Simulation summary

Within harmonic transition-state theory on rev-vdW-DF2, CH₃CH₂OH(ad) → CH₂CH₂OH(ad) + H(ad) on Cp/Ir(111) (Cp precoverage 1.9 × 10¹⁴ cm⁻²) (cell cross-section 1.61 nm^2) (remark: this method missed its lab check on clean surfaces' barriers; the layer has a lower arrangement that the search missed) is found to have a log10 k_fwd (s⁻¹) at 200 °C of 4.3, a log10 k_fwd (s⁻¹) at 300 °C of 5.6, a log10 k_fwd (s⁻¹) at 400 °C of 6.5 and a base-10 logarithm of the per-site reverse rate constant in s⁻¹ at 300 °C and unit coverages of 4.9.
a sliding vdW homobilayer of GaSe (0° twist, initial stacking AbbA BccB, final stacking AbbA CaaC) (biaxial strain of -2%, stacking sequence read from the bottom up, capital letters denote anions) was studied in optB86b-vdW (remark: the same calculation in r2SCAN+rVV10 missed its lab check; sensitive to the choice of valence shells), where its width of a shear stacking boundary according to the Frenkel-Kontorova model equals 4.50 nm.
The (010) surface plane of HfO₂ (Pca2₁, no. 29) (polar orthorhombic structure, axes b < c < a, 20.1 Å slab, relaxed in the 1×1 cell, cut between atomic planes 0.71 Å apart, with O outermost on both sides) was studied in r²SCAN (remark: may be a surface state), where its energy to raise an electron from the highest filled state to the vacuum level equals 7.41 eV.
Within r²SCAN ΔSCF on HSE06 geometries, a Si atom (bonded to 4 Si at 2.36 to 2.42 Å; 2.4 Å from the defect's centre; 1.5 Å into the Si from the interface) at a Si vacancy (charge 0; 0.9 Å into the Si from the interface) in a stack of (111)Si/SiO₂ structure (remark: atoms' shifts narrowly missed their lab check; one small model of the interface; the frozen core made Si's shifts 12% too large in test molecules) is found to have a Si 2p binding energy shift with respect to the same atom without the defect of -0.03 eV.
Si on C's site near the interface of nitrided SiO2 on the polar faces of 4H-SiC (3.1 Å into the 4H-SiC from interface 2, the C face, (000-1), of 4H-SiC against nitrided SiO2, at a site bonded to 4 Si) was studied in HSE06 (remark: one site in one model; not converged with the cell's size; this method missed its lab check), where its Fermi level above the 4H-SiC VBM at which charge states +1 and 0 have equal formation energy equals 0.40 eV, its +1/0 defect level measured down from the conduction-band bottom of 4H-SiC equals 2.73 eV, its trap energy ET − EV for the +1/0 transition, with respect to the a-SiO₂ valence band equals 2.71 eV and its thermodynamic transition level (+1/0), energy below the conduction band minimum of amorphous SiO₂ equals 4.77 eV.
Within harmonic transition-state theory on RPBE//rev-vdW-DF2, the reaction Ni(iPr-amd)2* → Ni(iPr-amd)* + iPr-amd* on Ni/Si-terminated NiSi(111) precovered with 3.9 Cl per nm² (1.54 nm² cell, iPr-amd: N,N'-diisopropylacetamidinate) (remark: the saddle has no imaginary mode on a rigid slab; the layer rearranges into a higher form than its reference, and a lower one may exist; the search may have missed a lower arrangement of the layer; may be too fast, as any rise to the separated fragments isn't counted) is found to have a log10(sr) at 300 °C, with sr the reactive sticking coefficient without blocking by the layer of -38.6.
Within ωB97X-D3(BJ), the post-reactive complex for GaH(CH₃)₂ + AlH₃ → GaH₂(CH₃) + AlH₂(CH₃) (ligand exchange, gas phase) (S = 0) is found to have a molar entropy at 298 K and 1 bar referenced to the isolated reactants of -150.6 J/(mol K), a Ga–Al distance for the extra bond between the two reactants of 2.58 angstrom, a bond order (Mayer) of the additional Ga···Al bonding interaction between the reactants of 0.35, a Ga–H distance for the extra bond between the two reactants of 1.75 angstrom, a bond order (Mayer) of the additional Ga···H bonding interaction between the reactants of 0.46 and an overall charge on the first reactant's atoms by Hirshfeld (stockholder) partitioning of -0.05 e.
Within HSE06, P on C's site next to vanadium (V, which isn't a vacancy) on Si's site in 4H-SiC (P63mc) (4H polytype, charge 0, spin 1, on the quasi-cubic site of C and the quasi-cubic site of Si, about C3v symmetry, nucleus: Si with 4 C at 1.84 to 1.90 Å, 3.17 Å from the atom with the most spin, mean of 6 alike) (remark: the isotropic part lacks core polarization) is found to have a smallest-magnitude principal value of the ²⁹Si hyperfine tensor of -5.44 MHz, an intermediate-magnitude principal value of the ²⁹Si hyperfine tensor of -5.94 MHz and a largest-magnitude principal value of the ²⁹Si hyperfine tensor of -7.43 MHz.